| crystal | space group | case | method | average voltage for full Na extraction [V] |
|---|---|---|---|---|
| cubic NaMn₇O₁₂ | - | - | DFT-r2SCAN | 3.28 |
| Na₅Mn₂₄O₄₈ | P4/m | element: Na | r2SCAN+U | 3.17 |
| NaLaNiRuO₆ | Pc | element: Na | r2SCAN+U | 4.30 |
| NaTiV₂O₆ | C2/m | element: Na | r2SCAN+U | 2.19 |